First-principles data

| compound | space group | method | MAE/V [MJ/m³] | MAE [meV per magnetic atom] |
|---|---|---|---|---|
| MnFeB | P-1 | r2SCAN + SOC | 0.28 | 0.025 |